* monoclinic HfO2 (P21/c), C on O's site next to C on O's site, charge 0, on the O site with 4 Hf at 2.14 to 2.25 Å and the O site with 3 Hf at 2.04 to 2.14 Å, atom: Hf with 5 O at 2.02 to 2.42 Å and 2 C at 2.14 to 2.18 Å, 2.1 Å from the defect: PBEsol ΔSCF on r2SCAN geometries (remark: such values missed their lab check, which had only other elements; the frozen core may make Hf's shifts 10 to 20% too large) core-level Hf 4f binding-energy shift (relative to the perfect crystal) -1.20 eV